DFT results

Within HSE06, BeCdHgS3 (No. 156) is found to have a volume of 21.8 Å³/atom.
EuGa2Al2 (No. 139) was studied in r2SCAN, where its volume equals 19.9 Å³/atom.